r2SCAN+rVV10 run on PtS2SeSnTe (C2/m, no. 12) (remark: doubtful: it includes the strain energy of another functional's geometry) finished: energy of mixing from SnPtS2Te2 and SnPtS2Se2 in the P2/m structure = -0.474 meV/atom